Formula; Symmetry; Method; ΔH_mix relative to InP (F-43m) and InBi (F-43m) [meV/atom]
BiIn4P3; P-43m; DFT (LDA); 66.02
Bi3In4P; P-43m; BLYP; 49.06